Task: estimate the HSE06 result for Mn₃Sc₃Se₈ (space group No. 166).
Answer: calculated band gap 0.52 eV

Q: What does HSE06 give for CsHgIBr2 (space group P21/m)?
A: The calculated least direct gap is 3.17 eV, the calculated band gap with spin-orbit coupling is 3.01 eV and the calculated least direct gap with spin-orbit coupling is 3.01 eV.

Task: estimate the r2SCAN+rVV10 result for C₂H₇N₄SBr (space group No. 2).
Answer: energy above hull 52 meV/atom, cohesive energy 4.01 eV/atom and density 2.03 g/cm³

Task: estimate the r2SCAN+rVV10 result for BiInSn2S5 (space group Cmc21).
Answer: mean Bader basin volume (Bi) 21.4 Å³, mean Bader basin volume (In) 17.6 Å³, mean Bader basin volume (Sn) 24.2 Å³ and mean Bader basin volume (S) 27.3 Å³

Task: estimate the HSE06 result for BiCdFeO4 (space group Cmcm).
Answer: calculated least direct gap 2.92 eV and calculated band gap with spin-orbit coupling 2.61 eV

Q: What does r2SCAN give for Sc2PtAu (space group Amm2)?
A: The interband ε2 (3 eV) is 9.2 and the interband ε2 (5 eV) is 9.5.

Q: What does r2SCAN give for scheelite-type potassium pertechnetate?
A: The bulk over shear modulus is 1.91, the longitudinal sound speed is 3.59 km/s, the transverse sound speed is 1.99 km/s, the mean sound speed is 2.22 km/s, the Debye temperature is 258 K and the minimum lattice thermal conductivity is 0.64 W/(m K).

Task: estimate the r2SCAN result for Ba₉Ge₄O (space group No. 87).
Answer: formation energy -0.92 eV per atom

Q: What does r2SCAN give for Co₂ZnGa (space group No. 123)?
A: The electrons per atom (filled shells, Ga 4p) is 2.7 and the band centre from the Fermi level (filled shells, Ga 4p) is -4.13 eV.

Q: What does r2SCAN give for ScNi₂Sb (space group No. 194)?
A: The calculated band gap is 0.00 eV.

Task: estimate the r2SCAN result for Ag₆PbCl₈ (space group No. 148).
Answer: mean Bader basin volume (Ag) 20.6 Å³, mean Bader basin volume (Pb) 24.5 Å³ and mean Bader basin volume (Cl) 26.4 Å³

Q: What does HSE06 give for barium ditelluride (space group No. 15)?
A: The calculated least direct gap is 1.06 eV, the calculated band gap with spin-orbit coupling is 0.84 eV and the calculated least direct gap with spin-orbit coupling is 0.92 eV.

Q: What does r2SCAN give for YNi₄Sn (space group No. 216)?
A: The absorption of a small sphere in water (400 to 700 nm) is 14 μm²/μm³ and the absorption of a small sphere in water (700 to 1350 nm) is 6.0 μm²/μm³.

Q: What does r2SCAN give for LaFeCoGe₂ (space group No. 119)?
A: The largest spin moment within a sphere is 2.60 μB.

Q: What does r2SCAN give for YIr₂O₆ (space group No. 162)?
A: The electron mass (in the ab plane) is 4.7 m_e.

Task: estimate the r2SCAN+U shifted to the HSE06 gap result for Sr3Cr(BO3)3 (space group R-3).
Answer: refractive index at 589 nm (across c) 1.77 and refractive index at 589 nm (along c) 1.80

Task: estimate the r2SCAN result for Pt₅Zn (space group No. 65).
Answer: elastic constant (C44) 103 GPa, elastic constant (C55) 99.3 GPa and elastic constant (C66) 78.3 GPa

Task: estimate the r2SCAN+rVV10 shifted to the HSE06 gap result for C₁₀H₁₀N₂NiS₈ (space group No. 14).
Answer: calculated onset above band gap 0.34 eV, onset of direct absorption at 10 per μm 0.67 eV and efficiency of an ideal solar cell 0.5 μm thick by direct absorption 3.4 %

Task: estimate the r2SCAN+rVV10 result for CsSrNbS₄ (space group No. 11).
Answer: electron density of states mass 1.9 m_e, effective density of conduction states at 300 K 6.5e+19 per cm³, distance to the next conduction band 0.23 eV, hole mass 1.5 m_e, hole density of states mass 3.6 m_e and effective density of valence states at 300 K 1.7e+20 per cm³

Q: What does r2SCAN give for Y2Au3Ga4Al (space group P-4m2)?
A: The absorption of a small sphere in water (400 to 700 nm) is 15 μm²/μm³ and the absorption of a small sphere in water (700 to 1350 nm) is 6.4 μm²/μm³.

Q: What does r2SCAN+rVV10 give for C₆H₁₆Cl₂CuN₈O₂S₂ (space group No. 14)?
A: The magnetisation is 0.031 T.

Task: estimate the r2SCAN result for G-phase Ti₆Ni₁₆Si₇.
Answer: electrons per atom (filled shells, Ti 3d) 2.9, band centre from the Fermi level (filled shells, Ti 3d) -2.06 eV, electrons per atom (filled shells, Ni 3d) 8.9, band centre from the Fermi level (filled shells, Ni 3d) -2.47 eV, electrons per atom (filled shells, Si 3p) 3.3 and band centre from the Fermi level (filled shells, Si 3p) -4.56 eV

Task: estimate the r2SCAN result for Zr₂CrPd₉ (space group No. 123) (remark: metallic, and in good metals electrons carry most of the heat).
Answer: bulk over shear modulus 2.17, longitudinal sound speed 5.16 km/s, transverse sound speed 2.76 km/s, mean sound speed 3.08 km/s, Debye temperature 367 K and minimum lattice thermal conductivity 0.95 W/(m K)

Q: What does r2SCAN+rVV10 give for RbLaTeSe (space group No. 160)?
A: The volume is 36.9 Å³ per atom.